Calculated properties

Within r²SCAN+rVV10, a Cl atom (in Cl2Si; bonded to Si; one of 2 alike) of the adsorbed product of the step SiCl3* → SiCl2* + Cl* (earlier: Si2Cl6 dissociates at its bond to SiCl3; SiCl3 = trichlorosilyl) on bare (-111) surface of monoclinic ZrO2 (areal coverage of 0.75 per square nanometer) (remark: the product may have lower forms) is found to have a bond length Cl-Si of 2.03 Å and a height above the adsorbate-free surface's top heavy atom of 2.6 Å. Within r²SCAN+rVV10, a Cl atom (in Cl5Si2; bonded to Si; one of 5 alike) of the adsorbed product of the step N-H* + Si2Cl6 → N-Si(SiCl3)Cl2* + HCl (SiCl3 = trichlorosilyl) on α-cristobalite SiO2(101) with 4.9 NH2 per nm² (coverage 0.61 per nm²) (remark: one of several forms of this termination; the surface is metastable, as it has a lower form; the product may have lower forms) is found to have a bond length Cl-Si of 2.04 Å and a height above the adsorbate-free surface's top heavy atom of 4.1 Å. A Cl atom (in Cl2Si; bonded to Si; one of 2 alike) of the adsorbed product of the step SiCl3* → SiCl2* + Cl* (earlier: Si2Cl6 dissociates at its bond to SiCl3; SiCl3 = trichlorosilyl) on pristine p(2×2)-reconstructed Si(100) with buckled dimers (areal coverage of 0.85 per square nanometer) was studied in r²SCAN+rVV10 (remark: the product may have lower forms), where its bond length Cl-Si equals 2.05 Å and its height above the adsorbate-free surface's top heavy atom equals 3.3 Å. A Cl atom (bonded to Si, and to Ti of the surface; accepting an H bond from O; one of 2 alike) of intact adsorbed Si(nPr)Cl3 on (001)-oriented anatase TiO2 after surface hydroxylation (4.7 × 10¹⁴ terminal OH groups/cm²) (areal coverage of 0.78 per square nanometer) was studied in r²SCAN+rVV10 (remark: the real surface's full reconstruction is left out), where its bond length Cl-Si equals 2.36 Å, its bond length Cl-Ti (to the surface) equals 2.62 Å, its hydrogen-bond length from H to its acceptor (accepted from O) equals 2.24 Å and its height above the adsorbate-free surface's top heavy atom equals 0.9 Å. Within r²SCAN+rVV10, a Cl atom (in Cl2HSi; bonded to Si) of reacted SiHCl3 (split into Cl2HSi (on Ga and N) and Cl (on Ga)) on clean (10-10)-oriented GaN surface (areal coverage of 1.01 per square nanometer) (remark: other products may be lower) is found to have a bond length Cl-Si of 2.03 Å and a height above the adsorbate-free surface's top heavy atom of 2.9 Å.